DFT results

## monoclinic Ti₅MgN₆ (010) surface (C2/m), 8.9-Å-thick slab
DFT-HSE06 results
work function φ: 3.1 eV

## IrRhGe4 (I41/amd), (110) surface, 6.2 Å film
DFT (LDA) results
work function φ: 4.7 eV